Formula, Case, Method, Remark, Harmonic frequency [1/cm]
amorphous SiO2 surface with 4.1 OH groups per nm², "band of the wag of CH2 bonded to C and N (one mode per cell) at the reacting site after the step (O)2Hf(NEtMe)2* + H2O → (O)2Hf(NEtMe)(OH)* + HNEtMe (earlier: Hf(NEtMe)4 binds at O-H and loses NEtMe as HNEtMe, then the grafted group loses NEtMe as HNEtMe to another O-H), cell area 1.5 nm²", PBEsol, "such values missed their lab check in r2SCAN+rVV10; one small patch, and a learned potential made the glass; the product may have lower forms", 1315